At the r2SCAN+D3(BJ) level, C₂HCl₅ in Pnma shows an electron effective mass of 1.80 m_0.